PBEsol gives the Al3Co2Rh(110) surface [P4/mmm] (slab thickness = 8.2 Å) a density of states within about 0.2 eV of the Fermi level of 0.651 states/eV per atom, a spin polarisation near the Fermi level of -4.97 % and a largest spin moment on one atom of 0.083 μB.
LDA predicts that Ir3Mn [Pm-3m] has a density of states within about 0.2 eV of the Fermi level of 0.974 states/eV per atom, a mean Fermi velocity of 4.272 10⁵ m/s, a spin polarisation near the Fermi level of 37.35 % and a largest spin moment on one atom of 2.148 μB.
r2SCAN gives GaIr2Ca2 [Immm] a density of states within about 0.2 eV of the Fermi level of 0.389 states/eV per atom.
r2SCAN predicts that SnPd2Ca [P63/mmc] has a density of states within about 0.2 eV of the Fermi level of 0.536 states/eV per atom.
HSE06 gives a slab cut parallel to the (0001) plane of AgPd2Sc4 (≈15-Å-thick layer, indices in the ordered crystal's lattice basis) a density of states within about 0.2 eV of the Fermi level of 0.680 states/eV per atom.
TM predicts that the Bi2Rh2Y(010) surface [Pmmn] (slab thickness = 4.7 Å) (remark: doubtful) has a density of states within about 0.2 eV of the Fermi level of 0.647 states/eV per atom.
HSE06 predicts that the In2ZnAg4(100) surface [C2/m] (slab thickness = 17.4 Å) has a density of states within about 0.2 eV of the Fermi level of 0.265 states/eV per atom.
r2SCAN gives the (110) surface of MgPt8 [I4/mmm] (11.7 Å film) a density of states within about 0.2 eV of the Fermi level of 1.022 states/eV per atom.